Computed values

## TaHfS2Se2 (P3m1)
PBE+D3(BJ) results
volumetric mass density: 7.543 g/cm^3
mean nearest-neighbor separation: 2.549 Å
unit-cell edge length a: 3.462 Å
c: 12.33 Å
average distance from the Hf site to its 6 nearest neighbors: 2.590 Å

## strontium (Sr) (C2/m)
PBEsol results
volumetric mass density: 2.794 g/cm^3
mean nearest-neighbor separation: 4.187 Å
unit-cell edge length a: 7.251 Å
lattice parameter b: 4.191 Å
c: 10.57 Å
β (conventional cell): 103.4 degrees
lab value: Sr (fcc, Fm-3m): density 2.64 g/cm³